DFT results

Formula	System	Functional	Remark	Result
amorphous In-Ga-Zn oxide (In:Ga:Zn = 3:2:1)	Ga atom (bonded to 4 O; 3.95 Å from the defect) at interstitial H (charge -1; as a hydroxyl; nearest metals Ga at 2.4 Å, In at 2.8 Å, Zn at 2.9 Å, Zn at 3.0 Å and Ga at 3.6 Å)	DFT (r2SCAN)	such values missed their lab check; a learned potential made the glass; it may ionize in a larger cell; metals trap two of the electrons, and in HSE06 such forms are almost never as stable as charge +1; includes a lasting rearrangement of the glass	NQCC C_Q for Ga-71 9.4 MHz; quadrupolar asymmetry 0.59
amorphous In-Ga oxide (In:Ga = 1:5)	Ga atom (bonded to 4 O at 1.83 to 1.86 Å), defect-free, quenched sample 5	LAK on r2SCAN geometries	such values missed their lab check; a learned potential made the glass	NQCC C_Q for Ga-71 11.2 MHz
amorphous gallium zinc oxide with an atomic Ga:Zn ratio of 1:1	Ga atom (bonded to 4 O; 3.38 Å from the defect) at interstitial H (charge -1; as H on metal; nearest metals Ga at 1.6 Å, Zn at 2.1 Å, Ga at 2.9 Å, Zn at 3.0 Å and Zn at 3.3 Å)	HSE06 on r2SCAN geometries	such values missed their lab check; a learned potential made the glass; usually not the lowest form at this charge	NQCC C_Q for Ga-71 22.0 MHz
amorphous In-Ga-Zn oxide (In:Ga:Zn = 1:3:2)	Ga atom (bonded to 5 O at 1.87 to 2.07 Å), defect-free, quenched sample 8	r2SCAN with semicore states	such values missed their lab check; a learned potential made the glass	NQCC C_Q for Ga-71 12.1 MHz
amorphous indium gallium oxide with an atomic In:Ga ratio of 1:2	Ga atom (bonded to 5 O; 3.94 Å from the defect) at an O vacancy (charge 0; the missing O was bonded to 3 Ga; nearest metals Ga at 1.6 Å, Ga at 2.0 Å, Ga at 2.1 Å, In at 3.3 Å and Ga at 3.4 Å)	HSE06 on r2SCAN geometries	such values missed their lab check; a learned potential made the glass; includes a lasting rearrangement of the glass	NQCC C_Q for Ga-71 -24.7 MHz
amorphous mixed oxide of indium, gallium and zinc in the atomic proportions 1:4:1	Ga atom (with a share of the trapped electrons; neighbours O at 1.93, 1.94 and 1.94 Å; nearest metal Ga at 2.42 Å; 5.1 Å from the defect) at an O vacancy holding one H (charge -1; as H on metal; the missing O was bonded to 2 Ga; nearest metals Ga at 1.9 Å, Ga at 2.3 Å, Zn at 2.6 Å, Ga at 2.9 Å and Zn at 3.0 Å)	LAK on r2SCAN geometries	such values missed their lab check; a learned potential made the glass; metals trap two of the electrons, and in HSE06 such forms are almost never as stable as charge +1; the sign means little, as η is near 1	NQCC C_Q for Ga-71 -32.0 MHz; quadrupolar asymmetry 0.94
amorphous gallium zinc oxide with an atomic Ga:Zn ratio of 5:1	Ga atom (bonded to 5 O; 3.54 Å from the defect) at an O vacancy (charge 0; the missing O was bonded to 3 Ga and 1 Zn; nearest metals Ga at 1.4 Å, Ga at 1.8 Å, Zn at 2.6 Å, Ga at 2.8 Å and Ga at 3.5 Å)	DFT (r2SCAN)	such values missed their lab check; a learned potential made the glass; includes a lasting rearrangement of the glass	NQCC C_Q for Ga-71 20.9 MHz; quadrupolar asymmetry 0.88
amorphous gallium zinc oxide with an atomic Ga:Zn ratio of 1:2	Ga atom (bonded to 4 O; 2.59 Å from the defect) at interstitial H (charge +1; as a hydroxyl; nearest metals Zn at 2.3 Å, Zn at 2.5 Å, Ga at 2.6 Å, Zn at 2.8 Å and Zn at 2.9 Å)	DFT (r2SCAN)	such values missed their lab check; a learned potential made the glass	NQCC C_Q for Ga-71 17.1 MHz; quadrupolar asymmetry 0.59